GeSi2 (space group P42/ncm) was studied in r2SCAN, where its net moment equals 0.00 μB/atom. Within r2SCAN+U+rVV10, CoCuO2 delafossite is found to have a net moment of 0.00 μB/atom. SnAg3Ge4P6 (space group #42) was studied in r2SCAN, where its net moment equals 0.00 μB/atom. Tm4S3 (thulium sulfide) (space group #166) was studied in PBEsol (remark: 4f moments left out), where its net moment equals 0.00 μB/atom. the Li-Au-Al compound LiAuAl2 (space group #225) was studied in r2SCAN, where its net moment equals 0.00 μB/atom. ordered CuSn0.5Si0.5S2 (space group #144) was studied in HSE06, where its net moment equals 0.00 μB/atom. Within rev-vdW-DF2, HgCl2 (mercury chloride) (space group #64) is found to have a net moment of 0.00 μB/atom. Within r2SCAN, Cs3VO4 (cesium vanadium oxide) (space group #59) is found to have a net moment of 0.00 μB/atom.